rubidium yttrium selenide (RbYSe4) [P4/nbm] / r2SCAN+rVV10 / volume per atom 28 Å3/atom
Y2Pt4InSn3 intermetallic [P-4m2] / r2SCAN / ħω_p (intraband, unscreened) 4.81 eV / unscreened plasma energy (minimum over polarisation directions) 4.13 eV / energy of the lowest plasmon mode 13.81 eV / localized surface plasmon resonance quality factor −ε_1/ε_2 at 633 nm 0.19 / solar absorptance α_s (opaque) 42 % / T_vis of a 10 nm film 38 %
Sr3CuTe2O9 [P-3m1] / r2SCAN / Fermi-level density of states g(E_F) in the presence of SOC 0.08 per eV per atom
Nb4BTe5 [C2/m] / r2SCAN / occupation n_5p per Te atom 4.2 / occupied Te 5p band centre relative to E_F -3.15 eV